First-principles data

formula	system	theory	remark	bond-averaged H-Si ICOHP for added H atoms with Si coordination number 1 [eV]	mean ICOBI per H–Si bond, added H with 1 Si neighbors
(000$\bar{1}$) face of 4H-SiC with one H on each top C atom, after adsorbing 2.0 H atoms per nm²	0.98 nm² surface cell	r2SCAN+rVV10	a rebuilt layer, which a real surface needn't reach; from a provisional projection; on the hexagonally stacked one of this polytype's two terraces	-6.47	0.90